{"compound": "Zr4BN3", "space_group": "Pm-3m", "method": "anisotropic Eliashberg theory in r2SCAN", "T_c (anisotropic Eliashberg, r2SCAN) [K]": 5.6}
{"compound": "Y3AlO6", "space_group": "Cmc2_1", "method": "DFT-r2SCAN", "V/N [Å^3/atom]": 13.0}
{"compound": "Y6Tl2C", "space_group": "Fm-3m", "method": "DFT-r2SCAN", "ΔH_f [eV/atom]": -0.46}
{"compound": "ZnGa2GeN4", "space_group": "I-42m", "method": "DFT-r2SCAN", "high-frequency dielectric constant ε_∞ (r2SCAN)": 5.56}
{"compound": "CaHfN2", "space_group": "R-3m", "system": "(10-14) surface", "method": "r2SCAN+rVV10", "surface energy σ [J/m²]": 1.34}
{"compound": "Na3Co2AlO6", "space_group": "C2/m", "method": "r2SCAN+U, of the electrons alone, at long wavelengths", "birefringence δ": 0.393, "RI": 2.026}
{"compound": "ZrTa2N", "space_group": "I4/mmm", "method": "r2SCAN, with independent particles", "optical constant k of the film at 365 nm": 2.31, "film n at 365 nm": 2.67}
{"compound": "Ni3Cu4", "space_group": "I4/mmm", "method": "DFT-r2SCAN", "remark": "the magnetic order is undecided", "largest site-resolved magnetic moment [μB]": 0.70, "spontaneous magnetization [T]": 0.20, "unsigned degree of spin polarisation at E_F [%]": 35, "energetic preference for ferromagnetism over the lowest-lying alternative ordering [meV per magnetic atom]": 2}